Calculated properties

Crystal  Symmetry  Case  Theory  Result
BaIn2  Imma  +1.5% biaxial strain in the (001) plane, other dimensions held  MACE-MPA-0 (machine-learned potential)  strain energy 2.938 meV/atom; average in-plane normal stress (+ tensile, − compressive) 0.913 GPa
Hf6TaNbAl4  C2/m  -  r2SCAN-L  density of states within about 0.4 eV of the Fermi energy 0.787 states/eV per atom